According to r2SCANh, of the electrons alone, at long wavelengths, ordered CdSn0.5Si0.5P2 (space group I-4, no. 82) has a birefringence δ of 0.002 and a n of 3.062. When Ca3Ga2Ge3O12 (Ia-3d) is measured, the refractive index is 1.846 (at 589 nm). According to r2SCANh, of the electrons alone, at long wavelengths, Ca3Ga2Ge3O12 (space group Ia-3d) has a birefringence δ of 0.000 and a n of 1.834. At the r2SCAN, of the electrons alone, at long wavelengths level, MgCd2Te3 (space group Cc, no. 9) shows a birefringence δ of 0.007 and a n of 2.538. At the PBE0, of the electrons alone, at long wavelengths level, Rb2BaO2 (space group Pbcn) shows a birefringence δ of 0.079 and a n of 1.738. At the r2SCAN, of the electrons alone, at long wavelengths level, Mg3Si9B36C (space group R3m) shows a birefringence δ of 0.083 and a n of 3.002. At the HSE06, of the electrons alone, at long wavelengths level, Ag2BeSiSe4 (space group I-4, no. 82) shows a birefringence δ of 0.074 and a n of 2.534. At the r2SCAN, of the electrons alone, at long wavelengths level, cubic pyrochlore Cd2Nb2O7 shows a birefringence δ of 0.000 and a n of 2.416. At the r2SCAN, of the electrons alone, at long wavelengths level, MgCd2Se2S (space group Cmc2_1, no. 36) shows a birefringence δ of 0.018 and a n of 2.293. When CaTiO3 (Pnma) is measured, the size of the birefringence is 0.017 (perovskite, at 589 nm) and the refractive index is 2.38 (perovskite, orthorhombic, at 589 nm). At the PBE0, of the electrons alone, at long wavelengths level, orthorhombic CaTiO3 (space group Pnma) shows a birefringence δ of 0.006 and a n of 2.229. According to r2SCAN, of the electrons alone, at long wavelengths, ScSbTe3 (space group Pnma, no. 62) has a birefringence δ of 0.351 and a n of 3.582. According to HSE06, on the structure from r2SCAN+U, of the electrons alone, at long wavelengths, V2SiO4 (space group Fd-3m) has a birefringence δ of 0.000 and a n of 2.086. According to HSE06, on the structure from r2SCAN+rVV10, of the electrons alone, at long wavelengths, BaFeF4 (space group Cmc2_1, no. 36) has a birefringence δ of 0.037 and a n of 1.549.